{"compound": "tetragonal MgAu2SiSe4", "space_group": "I-42m", "method": "r²SCAN", "remark": "without LO-TO splitting", "highest Γ-point phonon frequency [cm^-1]": 391}
{"compound": "tetragonal Hf2Cu2GaSiAs2", "space_group": "P-4m2", "method": "PET-OMat-S (machine-learned potential)", "remark": "without LO-TO splitting", "highest Γ-point phonon frequency [cm^-1]": 257}
{"compound": "PbAl2ZrO6", "space_group": "Amm2", "method": "GGA-PBEsol", "remark": "without LO-TO splitting", "highest Γ-point phonon frequency [cm^-1]": 792}
{"compound": "hexagonal TiCr6Ge6", "space_group": "P6/mmm", "method": "PET-OMat-S (machine-learned potential)", "remark": "without LO-TO splitting", "highest Γ-point phonon frequency [cm^-1]": 343}
{"compound": "orthorhombic Sn6S2SeTe3", "space_group": "Pmmm", "method": "PET-OMAD-S (machine-learned potential)", "remark": "without LO-TO splitting", "highest Γ-point phonon frequency [cm^-1]": 164}
{"compound": "orthorhombic Mg3Pt3Zn2", "space_group": "Immm", "method": "SevenNet-0 (machine-learned potential)", "remark": "without LO-TO splitting", "highest Γ-point phonon frequency [cm^-1]": 291}
{"compound": "monoclinic C5H8Cl8V2O5", "space_group": "P21/c", "method": "PET-OMat-S+D3(BJ) (machine-learned potential)", "remark": "without LO-TO splitting", "highest Γ-point phonon frequency [cm^-1]": 3148}
{"compound": "tetragonal CrRu8", "space_group": "I4/mmm", "method": "PET-OMat-S (machine-learned potential)", "remark": "without LO-TO splitting", "highest Γ-point phonon frequency [cm^-1]": 222}
{"compound": "tetragonal Ti2Ru2In", "space_group": "P4/mbm", "method": "PET-OMat-S (machine-learned potential)", "remark": "without LO-TO splitting", "highest Γ-point phonon frequency [cm^-1]": 285}
{"compound": "LuCu7O12", "space_group": "Im-3", "method": "MACE-MPA-0 (machine-learned potential)", "remark": "without LO-TO splitting", "highest Γ-point phonon frequency [cm^-1]": 528}
{"compound": "trigonal YZrSbO6", "space_group": "P312", "method": "GGA-PBEsol", "remark": "without LO-TO splitting", "highest Γ-point phonon frequency [cm^-1]": 652}
{"compound": "cubic ordered Mg0.25Hg0.75S", "space_group": "P-43m", "method": "LDA", "remark": "without LO-TO splitting", "highest Γ-point phonon frequency [cm^-1]": 346}
{"compound": "orthorhombic Ni2Fe3Co2", "space_group": "Imm2", "method": "MACE-MPA-0 (machine-learned potential)", "remark": "without LO-TO splitting", "highest Γ-point phonon frequency [cm^-1]": 234}
{"compound": "tetragonal TaBAsO", "space_group": "P4/nmm", "method": "MACE-MPA-0 (machine-learned potential)", "remark": "doubtful: it relaxed to a cell whose proportions differ from the given one's by over 8%; without LO-TO splitting", "highest Γ-point phonon frequency [cm^-1]": 654}
{"compound": "tetragonal YSc2GaC", "space_group": "P4/mmm", "method": "GGA-PBEsol", "remark": "without LO-TO splitting", "highest Γ-point phonon frequency [cm^-1]": 461}
{"compound": "Ag2InCl5", "space_group": "Cmcm", "method": "SevenNet-0 (machine-learned potential)", "remark": "without LO-TO splitting", "highest Γ-point phonon frequency [cm^-1]": 278}
{"compound": "orthorhombic Ca2Zn4AlSi3", "space_group": "C222", "method": "r²SCAN", "remark": "without LO-TO splitting", "highest Γ-point phonon frequency [cm^-1]": 299}
{"compound": "hexagonal YCo2Mg3", "space_group": "P6/mmm", "method": "MACE-MPA-0 (machine-learned potential)", "remark": "without LO-TO splitting", "highest Γ-point phonon frequency [cm^-1]": 396}
{"compound": "rhombohedral Ti2GaC", "space_group": "R3m", "method": "HSE06", "remark": "without LO-TO splitting", "highest Γ-point phonon frequency [cm^-1]": 673}
{"compound": "orthorhombic Sb2SeO6", "space_group": "Ccce", "method": "MACE-MPA-0 (machine-learned potential)", "remark": "without LO-TO splitting", "highest Γ-point phonon frequency [cm^-1]": 771}
{"compound": "hexagonal Ta4Ir3", "space_group": "P6/mmm", "method": "MACE-MPA-0 (machine-learned potential)", "remark": "without LO-TO splitting", "highest Γ-point phonon frequency [cm^-1]": 246}
{"compound": "cubic LiYRhSb", "space_group": "F-43m", "method": "AM05", "remark": "without LO-TO splitting", "highest Γ-point phonon frequency [cm^-1]": 349}
{"compound": "Mg2Y3Sn", "space_group": "P-3m1", "method": "SevenNet-l3i5 (machine-learned potential)", "remark": "without LO-TO splitting", "highest Γ-point phonon frequency [cm^-1]": 200}
{"compound": "CaZn2Bi2", "space_group": "P-3m1", "method": "PET-OMAD-S (machine-learned potential)", "remark": "without LO-TO splitting", "highest Γ-point phonon frequency [cm^-1]": 165}